Formula & Symmetry & Case & Functional & Remark & Result \\
\hline
Al9IrMo2 & P312 & - & PBEsol & - & formation energy -0.29 eV atom⁻¹ \\
NaAgS & P-6m2 & - & r2SCAN & - & crystal density 4.275 g/cm3; nearest-neighbor distance averaged over all atoms 2.701 Å; cell parameter a 4.266 Å; unit-cell parameter c 4.016 Å; Na-site bond length averaged over the 12 nearest neighbours 3.178 Å \\
InAlSb2 & P-4m2 & +0.8% biaxial strain in the (001) plane & LAK & - & E_strained − E_unstrained 1.073 meV/atom; average in-plane stress (tensile positive) 0.648 GPa \\
CsYHgF6 & P312 & - & LDA & - & atomic volume 20.4 A^3/atom \\
Ir2FeTa & I-4m2 & - & PET-OMat-S (machine-learned potential) & not the ground state & lowest optical-branch frequency at the BZ center (negative for an imaginary mode) 107.9 cm⁻¹ \\
hexagonal diamond Si & - & +0.5% uniaxial strain along [0001] & PET-MAD-S 1.6 (machine-learned potential) & - & E_strained − E_unstrained 0.319 meV/atom; uniaxial stress (tension positive) 0.968 GPa \\
RuPbTeO6 & P312 & at 5 GPa & HSE06 & - & largest local spin magnetic moment μ_spin 1.296 μ_B \\
GaZr3 & P63/mmc & - & PBEsol & - & atomic volume 19.9 A^3/atom \\
ZnCd3Se3Te & Cm & - & GLLB-SC & - & electron effective mass m* 0.09 m_0 \\
PdSr3Ba2 & Immm & - & r²SCAN+SOC & - & atomic volume 51.1 A^3/atom \\
SnSr4Te5 & R-3m & - & MS2 & doubtful: it includes the strain energy of another functional's geometry & formation energy -1.50 eV atom⁻¹ \\
ordered Hf0.5Zr0.5O2 & Pmn21 & -3% uniaxial strain along [100] & DD-r²SCANH & - & calculated Eg (direct) 4.785 eV \\
Rb2CsI3 & P-3m1 & - & DD-r²SCANH & - & calculated Eg (direct) 6.379 eV \\
NbY3O7 & Cmcm & - & r2SCAN & - & lowest optical-branch frequency at the BZ center (negative for an imaginary mode) -94.87 cm⁻¹; ε∞ (isotropic average) 4.520; long-wavelength refractive index n∞ averaged over polarisation directions 2.126 \\
In4RbI5 & I4/m & +2.25% biaxial strain in the (001) plane & PBE0+SOC & - & lowest optical-branch frequency at the BZ center (negative for an imaginary mode) 18.89 cm⁻¹ \\
Pt2Zr2GeSi & R3m & - & r2SCAN & - & lowest optical-branch frequency at the BZ center (negative for an imaginary mode) 83.01 cm⁻¹; ε∞ (isotropic average) 15.29; long-wavelength refractive index n∞ averaged over polarisation directions 3.910 \\